According to r2SCAN, Ta3Ni2 (I4/mmm) has a D(E) averaged from about 0.4 eV below to about 0.4 eV above E_F of 0.734 states/eV per atom.
At the TM level, TaNb₂SiGe (Cmmm) (SL with (m, n) = (2, 2)) shows a D(E) averaged from about 0.4 eV below to about 0.4 eV above E_F of 0.540 states/eV per atom.
According to WC, NiSnSb₂ (P3m1) has a D(E) averaged from about 0.4 eV below to about 0.4 eV above E_F of 0.604 states/eV per atom.
At the HSE06 level, BaSrCuO₃ (Pmmn) (SL with (m, n) = (2, 2)) shows a D(E) averaged from about 0.4 eV below to about 0.4 eV above E_F of 0.106 states/eV per atom and a degree of spin polarisation around E_F of 25.58 %.
According to MS-PBEl, TaCuNiPd (P2₁/m) (SL with (m, n) = (1, 1)) has a D(E) averaged from about 0.4 eV below to about 0.4 eV above E_F of 0.561 states/eV per atom.
According to HSE06, TiNbIr₂SiGe (P6̄m2) (SL with (m, n) = (2, 2)) (remark: doubtful: the cell's symmetry or starting geometry may have kept it from a lower structure) has a D(E) averaged from about 0.4 eV below to about 0.4 eV above E_F of 0.406 states/eV per atom.
At the OFR2 level, Ti₂W₂C₃ (C2/m) shows a D(E) averaged from about 0.4 eV below to about 0.4 eV above E_F of 0.347 states/eV per atom.
At the LDA level, LiIrNiGa (F4̄3m) shows a D(E) averaged from about 0.4 eV below to about 0.4 eV above E_F of 0.394 states/eV per atom.